Calculated properties

According to r2SCAN+rVV10, the band of the Si-O stretch of OH bonded to Si (2 modes per cell) at the reacting site after the step Al-O-H* + Hf(NMe2)4 → Al-O-Hf(NMe2)3* + HNMe2 (earlier: AlMe3 monomer binds at O-H and loses Me as CH4, then H2O replaces the grafted group's Me with OH, releasing CH4 (twice)) on α-cristobalite SiO2(101) with 4.9 single silanols per nm² (1.6 nm² cell) (remark: such values missed their lab check in r2SCAN+rVV10; the product may have lower forms) has a position of the band's lowest-lying mode in the harmonic approximation of 960 1/cm and a maximum harmonic wavenumber among the band's modes of 977 1/cm.